DFT results

We ran r²SCAN on SrLaAg2Ga2 [P-3m1] (+2.4% uniaxial strain along [11-20]) and found that its lowest zone-center optical phonon frequency (negative if imaginary) is 67.03 cm-1.